Computed values

PBEsol predicts that GeO₂ (space group Fm3̄m) has a ΔHf of -1.11 eV atom⁻¹. As measured, GeO2 (phase not stated) has a formation enthalpy of -535 kJ/mol. PET-MAD-S 1.6 (machine-learned potential) predicts that InRhLa (space group P6̄2m) has a ΔHf of -0.82 eV atom⁻¹.